| Compound | Symmetry | System | Method | Remark | Result | experimental value |
|---|---|---|---|---|---|---|
| monoclinic tungsten trioxide | P2₁/c, #14 | +3% uniaxial strain along [010] | PET-MAD-S 1.6 (machine-learned potential) | - | strain energy 3.178 meV per atom; axial stress under uniaxial loading (tensile positive) 1.984 GPa | - |
| ordered In₀.₆Al₀.₄P₀.₄As₀.₆ | Imm2, #44 | - | DFT (PBEsol) | - | hole eff. mass (directional harmonic avg.) 0.141 mₑ; Voigt–Reuss–Hill shear modulus 33.29 GPa; E_Hill 85.62 GPa; isotropic Poisson ratio (VRH) 0.286; H_V (empirical estimate) 5.027 GPa | - |
| D019 Ti3Ga | P63/mmc | - | r2SCAN+rVV10 | - | ΔH_f -0.37 eV per atom | - |
| ScAl2N3 | Immm | - | DFT-LDA | - | theoretical electronic band gap 1.21 eV | - |
| V₂Al₃ | C2/m, #12 | -2% uniaxial strain along [001] | PET-OMAD-S (machine-learned potential) | - | strain energy 2.684 meV per atom; axial stress under uniaxial loading (tensile positive) -3.001 GPa | - |
| Fr₂AgGaF₆ | Fm3̄m, #225 | - | HSE03 | - | effective mass of electrons 0.43 mₑ | - |
| MgRuO4 | P2/c | - | r2SCAN+rVV10 | - | ΔH_f -1.61 eV per atom | - |
| CaSeO₄ (calcium selenate) | Pmn2₁, #31 | - | DFT (PBEsol) | - | ΔH_f -1.70 eV per atom | CaSeO4 (phase not stated): formation enthalpy = -265.25 kcal/mol (298 K) |
| NiCrF₆ | R3̄, #148 | - | PBEsol0 | - | theoretical direct gap E_g,dir 3.471 eV; max. atomic spin moment m_s 1.891 μ_B | - |
| ordered ZnS₀.₂₅Se₀.₅Te₀.₂₅ | Pmm2, #25 | - | TASK | - | effective mass of electrons 0.19 mₑ | - |
| NbRh₂ | Fd3̄m, #227 | - | MACE-MPA-0 (machine-learned potential) | without LO-TO splitting | maximum zone-center phonon frequency (no LO-TO splitting) 304 cm⁻¹ | - |
| Al₆GaSb₃As₄ | R3m, #160 | - | r2SCAN+SOC | - | ΔH_f -0.41 eV per atom | - |